1. cubic ZrO₂ [Fm3̄m, No. 225]: MACE-MPA-0 (machine-learned potential) formation enthalpy -3.45 eV atom⁻¹ [measured: ZrO2 (phase not stated): formation enthalpy = -1100.8 kJ/mol (298 K)]
2. Ti-W compound Ti₂W₃ [Fmmm, No. 69], ε_biax = -1.5% in the (010) plane: DFT (r2SCAN) cell length a 3.126 Å, b-axis lattice constant 4.574 Å, unit-cell parameter c 22.00 Å, ρ 13.67 g/cm3, average distance from each atom to its closest neighbor 2.684 Å, minimum distance from W to its nearest neighbors 2.670 Å
3. Tl₂Ba₂CuO₆ (thallium barium copper oxide) [I4/mmm, No. 139], under uniaxial strain of +3% in the [110] direction: PET-MAD-S 1.6 (machine-learned potential) E(ε) − E(0) 4.782 meV/atom, uniaxial stress (tension positive) 3.133 GPa
4. alpha-Mg3Bi2 [P-3m1]: DFT (PBEsol) formation enthalpy -0.24 eV atom⁻¹ [measured: formation enthalpy = -36.5 kcal/mol]
5. PdNiGe [P3m1], -0.8% biaxial strain in the (0001) plane: AM05 electronic density of states near the Fermi level (within about 0.2 eV) 0.475 states/eV per atom
6. TiSiO₄ [Cmmm, No. 65], ε_biax = +1.5% in the (010) plane: rigid-ion Morse (force field) average volume per atom 9.6 Å³ per atom
7. MgCd4Se2Te3 [I-4m2]: PET-MAD-S 1.6 (machine-learned potential) formation enthalpy -0.78 eV atom⁻¹
8. Mg₂CdZnO₄ (magnesium cadmium zinc oxide) [P3m1, No. 156], ε_biax = -1% in the (112̄0) plane: DFT (PBE) calculated E_g (direct) 1.008 eV
9. bcc Sb: DFT (LDA) B_0 74 GPa [measured: Sb (R-3m): bulk modulus = 38.3 GPa (298 K, isothermal)]
10. WMo2TaSe8 [P-6m2]: DFT (PBEsol) (remark: doubtful: it includes the strain energy of another functional's geometry) formation enthalpy -0.70 eV atom⁻¹
11. ordered ZrS₁.₂₅Te₀.₇₅ [Pm, No. 6]: PBE+D3(BJ) average volume per atom 24.7 Å³ per atom
12. Na₂Be₃S₄ (sodium beryllium sulfide) [P6̄m2, No. 187], ε_biax = +2.4% in the (0001) plane: HSE06@PBE calculated E_g (direct) 3.545 eV
13. Co2AgPd [P2/m], +1% uniaxial strain along [001], other dimensions held: DFT (PBEsol) average distance from each atom to its closest neighbor 2.648 Å, minimum distance from Ag to its nearest neighbors 2.648 Å, longest Ag–neighbour distance in the first coordination sphere 2.678 Å
14. Ni-Fe compound Ni₃Fe [Fm3̄m, No. 225]: DFT (PBEsol) (remark: doubtful) electronic density of states near the Fermi level (within about 0.2 eV) 0.945 states/eV per atom, spin polarization P close to the Fermi level -48.25 %
15. ScInAlN₃ (scandium indium aluminum nitride) [I4mm, No. 107], +1.5% biaxial (001) strain at constant perpendicular cell length: DFT (PBEsol) E(ε) − E(0) 6.576 meV/atom, mean in-plane normal stress in the tension-positive convention 6.303 GPa
16. Th3Ge2 [P4/mbm]: WC electronic density of states near the Fermi level (within about 0.2 eV) 0.905 states/eV per atom
17. Fe₆TeSe₅ [R3, No. 146]: DFT (r2SCAN) net magnetization 0.00 μ_B/atom
18. Pb₂HfRuO₆ (lead hafnium ruthenium oxide) [I4/m, No. 87], ε_biax = +1.2% in the (110) plane: DFT (PBE) net magnetization 0.20 μ_B/atom
19. ordered Ge₀.₅Si₀.₅O₂ [C2, No. 5], external pressure of 6 GPa: DFT (PBE) effective mass of electrons 0.53 m_e
20. tetragonal SrSnO₃ [I4/mcm, No. 140], ε_biax = +1.5% in the (100) plane: DFT (PBEsol) effective mass of electrons 0.29 m_e
21. Ti-V-Cu-In compound TiVCu₃In₃ [P4mm, No. 99]: SevenNet-0 (machine-learned potential) (remark: doubtful: it relaxed to a cell whose proportions differ from the given one's by over 8%) single-crystal elastic constant C44 16.96 GPa, Poisson's ratio (Voigt–Reuss–Hill average) 0.405, longitudinal sound velocity v_l (polycrystalline) 3.863 km/s, polycrystalline transverse sound velocity 1.546 km/s, θ_D from elastic constants 204.8 K
22. alpha-quartz SiO₂, under uniaxial strain of +2% in the [0001] direction: GW (G0W0 from PBE) calculated band gap E_g 8.81 eV [measured: unstrained SiO2 (quartz, P3121): band gap = 9.0 eV (approximate)]
23. ordered Si₀.₅Ge₀.₅ [P3m1, No. 156], external pressure of 4 GPa: DFT (LDA) lowest ω_opt(Γ) (< 0 if imaginary) 55.29 cm⁻¹
24. anti-NiAs-type NbN: DFT (PBEsol) formation enthalpy -1.36 eV atom⁻¹ [measured: NbN (phase not stated): formation enthalpy = -246.86 kJ/mol (298 K)]
25. ordered In₀.₅Ga₀.₅N [R3m, No. 160], under uniaxial strain of +1% in the [0001] direction: DFT (PBEsol) E(ε) − E(0) 1.073 meV/atom, uniaxial stress (tension positive) 2.756 GPa
26. WReS₃Se, freestanding sheet, uniaxially strained in-plane by +1.5%, normal to a shortest lattice vector: DFT (PBE) electronic density of states near the Fermi level (within about 0.2 eV) 0.513 states/eV per atom, E(ε) − E(0) 1.572 meV/atom, in-plane uniaxial stress (+ tensile, − compressive) 1.231 N/m
27. ordered PbS₀.₂₅Se₀.₇₅ [I4/mmm, No. 139]: DFT (PBEsol) average volume per atom 27.8 Å³ per atom
28. Si6CGe5 [P3m1], +3% biaxial strain in the (0001) plane: PET-MAD-S 1.6 (machine-learned potential) E(ε) − E(0) 19.23 meV/atom, mean in-plane normal stress in the tension-positive convention 5.044 GPa
29. HfPtSe₄ (hafnium platinum selenide) [P2/m, No. 10], ε_biax = -1.2% in the (100) plane: PBE+D3(BJ) E(ε) − E(0) 2.425 meV/atom, mean in-plane normal stress in the tension-positive convention -1.315 GPa
30. Al3InO6 [R3]: HSE06@PBE calculated band gap E_g 5.17 eV
31. ordered Hf₀.₂₅Zr₀.₇₅N [P4/mmm, No. 123]: PET-MAD-S 1.6 (machine-learned potential) average volume per atom 12.0 Å³ per atom
32. alpha-PbF2 [Pnma], +1% biaxial strain in the (010) plane, other dimensions held: DFT (PBEsol) lowest ω_opt(Γ) (< 0 if imaginary) 23.42 cm⁻¹, mean high-frequency relative permittivity 3.648, long-wavelength index of refraction (isotropic average) 1.910 [measured: unstrained PbF2 (9-coordinated Pb, Pnma): refractive index = 1.847 (at 589 nm, mean over crystal directions if anisotropic); unstrained PbF2 (phase not stated): electronic permittivity = 3.08]